Computed values

According to B3LYP-D4/C-PCM with no outer waters, the aqueous [Y(HO₂)₂(OH)(H₂O)₃] complex (distorted dodecahedral, singlet, ligand bound by 2 O and 2 OH, protonated at coordinated O ×2; ligand, in any protonation state: peroxide) has a shortest bond length from Y to the ligand's O of 2.237 Å, a longest bond length from Y to the ligand's O of 2.242 Å, a bond length from Y to the ligand's OH of 2.431 Å, a bond length from Y to hydroxide of 2.237 Å, a shortest bond length from Y to water of 2.440 Å and a longest bond length from Y to water of 2.512 Å.